Computed values

monoclinic HfO2(-111) hydroxylated to 2.3 bridged and 2.3 terminal OH groups/nm², Hf atom (in C6H18HfN3; bonded to 3 N, and to 2 O of the surface) of the adsorbed product of the step O-H* + HfCp(NMe2)3 → O-Hf(NMe2)3* + CpH, coverage 0.76 per nm² / r2SCAN on r2SCAN+rVV10 geometries (remark: the product may have lower forms) / ground-state Bader charge of Hf 2.42 e / Bader charge on core-ionised Hf, counting the hole's positive charge 2.46 e / Bader electron gain ΔN of the adsorbate in response to core ionization (overestimates the transferred charge) 0.37